Computed values

With RPBE//rev-vdW-DF2, we obtain for the elementary step CCO* → C2* + O* on CHC-covered Rh(111) with 3.0 preadsorbed CHC per nm² (A = 1.01 nm²) an activation barrier from the adsorbed reactant of 3.07 eV, a reverse activation barrier from the separately adsorbed products of 1.49 eV and an energy of the transition state less that on the clean surface, both relative to the gas of 0.21 eV.

With optB88-vdW//rev-vdW-DF2, we obtain for the decomposition of SiBr3CH3* into SiBr2CH3* and Br* over the Mo/Si-terminated (110) facet of MoSi2 in its tetragonal phase (remark: the same calculation in rev-vdW-DF2 missed its lab check; further bonds break past the saddle) an activation barrier from the adsorbed reactant of 0.41 eV and an energy of the transition state relative to the gas-phase reactant of -1.92 eV.

Calculations on the reaction Ni(CH2CHCH2)(Cp)* → Ni(CH2CHCH)(Cp)* + H* on Si-terminated NiSi2(111) precovered with 15.6 Ni per nm² (A = 1.15 nm²) with r2SCAN+rVV10//rev-vdW-DF2 (remark: the same calculation in rev-vdW-DF2 missed its lab check on clean surfaces' barriers) yield an activation barrier from the adsorbed reactant of 1.05 eV and an energy of the transition state relative to the gas-phase reactant of -1.77 eV.

With optB88-vdW//rev-vdW-DF2, we obtain for SiH3OC(CH3)(CHC(CH3)(O))(ads) → SiH2OC(CH3)(CHC(CH3)(O))(ads) + H(ads) on Ir(100) (remark: the same calculation in rev-vdW-DF2 missed its lab check; a lower, chelated state may have been missed; it probably has a faster way to split; the saddle is mainly another motion than the bond's breaking) an activation barrier from the adsorbed reactant of 0.15 eV.

With RPBE//rev-vdW-DF2, we obtain for the reaction Ta((CH3)3CN)(N(CH3)2)3(NH)* → Ta((CH3)3CN)(N(CH3)2)2(NH)* + N(CH3)2* on N-terminated ε-TaN(10-11) an activation barrier from the adsorbed reactant of 0.76 eV.

With r2SCAN+rVV10//rev-vdW-DF2, we obtain for the reaction Ru(chd)(CO)3* → Ru(CO)3* + chd* on Al-terminated RuAl(100) precovered with 6.2 CH3 per nm² (1.61 nm² cell, chd: 1,3-cyclohexadiene) (remark: the same calculation in rev-vdW-DF2 missed its lab check on clean surfaces' barriers; DFT didn't follow the whole path) an activation barrier from the adsorbed reactant of 1.11 eV and an energy of the transition state relative to the gas-phase reactant of 0.21 eV.

With optB88-vdW//rev-vdW-DF2, we obtain for the forward step from cyclo[CH2CH2CH2CH2CH2]* to cyclo[CH2CH2CH2CH2CH]* + H* on the Al/Cu-terminated (101) surface of θ-CuAl2 (remark: the same calculation in rev-vdW-DF2 missed its lab check) an activation barrier from the adsorbed reactant of 1.56 eV and an energy of the transition state relative to the gas-phase reactant of 1.09 eV.

Calculations on the reaction CH3CH2OH* → CH2CH2OH* + H* on Pt(111) with optB88-vdW//rev-vdW-DF2 (remark: the same calculation in rev-vdW-DF2 missed its lab check) yield an activation barrier from the adsorbed reactant of 0.89 eV and an energy of the transition state relative to the gas-phase reactant of 0.15 eV.

With optB88-vdW//rev-vdW-DF2, we obtain for the reaction AlH3(N(CH3)3)* → AlH2(N(CH3)3)* + H* on Al/Ni-terminated NiAl(110) precovered with 2.4 dmap per nm² (1.64 nm² cell, dmap: 1-dimethylamino-2-propoxide) (remark: the same calculation in rev-vdW-DF2 missed its lab check on clean surfaces' barriers; the layer has a lower arrangement that the search missed) an activation barrier from the adsorbed reactant of 0.11 eV.

Calculations on the reaction MoOCl4* → MoOCl3* + Cl* on Si-terminated Mo3Si(110) precovered with 3.0 N(CH3)2 per nm² (A = 1.35 nm²) with rev-vdW-DF2 (remark: this method missed its lab check on clean surfaces' barriers; the layer rearranges into a higher form than its reference, and a lower one may exist) yield an activation barrier from the adsorbed reactant of 0.22 eV, an energy of the transition state relative to the gas-phase reactant of -2.88 eV and an energy of the transition state less that on the clean surface, both relative to the gas of 0.53 eV.

With rev-vdW-DF2, we obtain for the reaction CH3CH2OH* → CH3CH2O* + H* on Mo(110) precovered with 1.7 PhEt per nm² (1.75 nm² cell, PhEt: ethylbenzene) (remark: this method missed its lab check on clean surfaces' barriers; the search may have missed a lower arrangement of the layer) an activation barrier from the adsorbed reactant of 0.15 eV and a reverse activation barrier from the separately adsorbed products of 1.76 eV.

Calculations on the bond scission step AlCl3* → AlCl2* + Cl* on the Al/Ir-terminated (110) facet of IrAl at an initial coverage of 9.8 F* per nm² (A = 1.02 nm²) with optB88-vdW//rev-vdW-DF2 (remark: the same calculation in rev-vdW-DF2 missed its lab check on clean surfaces' barriers; the surface itself rearranges; the layer rearranges into a lower form than its reference; an adsorbed state may be short-lived; it may split as it lands; the layer has a lower arrangement that the search missed; counts from the reactant's rearranged layer; the search may have missed a lower arrangement of the layer; may include a further rebuilding of the surface) yield an activation barrier from the adsorbed reactant of 0.07 eV.

With r2SCAN+rVV10//rev-vdW-DF2, we obtain for HCOOH* dissociation to HCOO* + H* on F/Ru(0001) with 11.8 F atoms/nm² (A = 1.02 nm²) (remark: the same calculation in rev-vdW-DF2 missed its lab check on clean surfaces' barriers) an activation barrier from the adsorbed reactant of 1.72 eV, a reverse activation barrier from the separately adsorbed products of 0.77 eV, an energy of the transition state relative to the gas-phase reactant of 0.24 eV and an energy of the transition state less that on the clean surface, both relative to the gas of 0.94 eV.

With rev-vdW-DF2, we obtain for adsorbed HCl splitting into Cl* and H* on the Al/Rh-terminated RhAl (110) facet precovered with 6.9 Cl per nm² (A = 1.01 nm²) (remark: this method missed its lab check on clean surfaces' barriers; an adsorbed state may be short-lived) an activation barrier from the adsorbed reactant of 0.28 eV.

Calculations on SiF2N(CH3)2* → SiFN(CH3)2* + F* on Si/Ti-terminated Ti5Si3(0001) with r2SCAN+rVV10//rev-vdW-DF2 (remark: the same calculation in rev-vdW-DF2 missed its lab check; run without spin, with rev-vdW-DF2's change with spin added; the program warned about an electronic state; the barrier may be too low, as DFT didn't follow the whole path) yield an activation barrier from the adsorbed reactant of 0.69 eV.

Calculations on decomposition of adsorbed CH3CH(CH3)NC(C)NCH(CH3)CH3 to adsorbed CH3CH(CH3)NCC and adsorbed CH3CH(CH3)N on Co/Si-terminated CoSi2(110) with rev-vdW-DF2 (remark: this method missed its lab check) yield an activation barrier from the adsorbed reactant of 0.75 eV.

With optB88-vdW//rev-vdW-DF2, we obtain for bond scission in SiHI2* yielding SiI2* + H* on Si-terminated HfSi(210) (axes chosen so that b < c < a) (remark: the same calculation in rev-vdW-DF2 missed its lab check; an adsorbate has partly split) an activation barrier from the adsorbed reactant of 0.54 eV.

With optB88-vdW//rev-vdW-DF2, we obtain for dissociation of adsorbed AlH2I into AlHI* and H* on Al-terminated ZrAl3(110) (D0₂₃ structure) (remark: the same calculation in rev-vdW-DF2 missed its lab check) an activation barrier from the adsorbed reactant of 0.38 eV and an energy of the transition state relative to the gas-phase reactant of -1.88 eV.

With rev-vdW-DF2, we obtain for HfBr4* → HfBr3* + Br* on Hf/N-terminated HfN(100) (remark: this method missed its lab check) an activation barrier from the adsorbed reactant of 0.99 eV and an energy of the transition state relative to the gas-phase reactant of -3.50 eV.

With rev-vdW-DF2, we obtain for the breakup of adsorbed SiH3N(C(CH3)(NCH(CH3)2))(CH(CH3)2) into surface-bound iPr-amd and SiH3 fragments on the Ni-terminated δ-Ni2Si(100) slab (bulk axes b < a < c) (iPr-amd: N,N'-diisopropylacetamidinate) (remark: this method missed its lab check; a lower, chelated state may have been missed; it probably has a faster way to split) an activation barrier from the adsorbed reactant of 1.00 eV.

With optB88-vdW//rev-vdW-DF2, we obtain for the reaction Mo(HN(CH3)2)(N(CH3)2)2(NH2)* → Mo(N(CH3)2)2(NH2)* + HN(CH3)2* on Mo/N-terminated β-Mo2N(001) (remark: the same calculation in rev-vdW-DF2 missed its lab check; the program warned about an electronic state; only an estimate, as no saddle converged) an activation barrier from the adsorbed reactant of 0.82 eV.

Calculations on the reaction Si2Cl6* → SiCl2SiCl3* + Cl* on Si-terminated NbSi2(10-12) precovered with 3.9 CH3O per nm² (A = 1.53 nm²) with optB88-vdW//rev-vdW-DF2 (remark: the same calculation in rev-vdW-DF2 missed its lab check on clean surfaces' barriers; the surface itself rearranges; the layer rearranges into a higher form than its reference, and a lower one may exist; an adsorbed state may be short-lived) yield an activation barrier from the adsorbed reactant of 0.63 eV.

Calculations on the reaction SiI3N(CH3)2* → N(CH3)2* + SiI3* on Si-terminated Mo5Si3(110) with RPBE//rev-vdW-DF2 (remark: the path may rise further; only an estimate, as no saddle converged; the reactant is unbound in this method, so this means little) yield an activation barrier from the adsorbed reactant of 0.13 eV.

With rev-vdW-DF2, we obtain for SiHI2* → SiHI* + I* on a RuSi(110) slab (CsCl type, Ru/Si-terminated) with a preadsorbed Si coverage of 14.4 nm⁻² (A = 0.97 nm²) (remark: this method missed its lab check on clean surfaces' barriers) an activation barrier from the adsorbed reactant of 0.29 eV and an energy of the transition state less that on the clean surface, both relative to the gas of 1.20 eV.

With r2SCAN+rVV10//rev-vdW-DF2, we obtain for Al(CH3)3Cl* → Al(CH3)3* + Cl*, Al/Cu-terminated η2-CuAl(001), axes b < c < a (remark: the same calculation in rev-vdW-DF2 missed its lab check; the saddle has no imaginary mode on a rigid slab; an earlier saddle may be higher) an activation barrier from the adsorbed reactant of 0.05 eV.

Calculations on the cleavage of one I atom from adsorbed SiH2I to form SiH2* and I* on the Sc/Si termination of ScSi(010) (axes chosen so that c < a < b) with optB88-vdW//rev-vdW-DF2 (remark: the same calculation in rev-vdW-DF2 missed its lab check; a bond is so stretched that an adsorbate may be little more than its pieces) yield an activation barrier from the adsorbed reactant of 0.12 eV.

Calculations on the reaction C2H2* → CHC* + H* on Si-terminated ZrSi2(021) (axes c < a < b) with rev-vdW-DF2 (remark: this method missed its lab check) yield an activation barrier from the adsorbed reactant of 0.86 eV and an energy of the transition state relative to the gas-phase reactant of -1.68 eV.